Computed values

LDA run on Cd2HgTe4Zn (P3m1, #156) (remark: doubtful: the gap is so narrow that the bands may be crossed or inverted) finished: calculated band gap = 0.02 eV
optB88-vdW run on Hf2Se8TiZr (P-3m1, #164) finished: cell volume per atom = 25.1 A^3/atom
HSE06@PBE run on Al2SeS, sheet finished: calculated smallest direct gap = 3.543 eV
PBE+D3(BJ) run on MoReS4 (P-6m2, #187), at a pressure of 1 GPa finished: near-Fermi-level density of states (DOS, window half-width ≈ 0.2 eV) = 0.536 states/eV per atom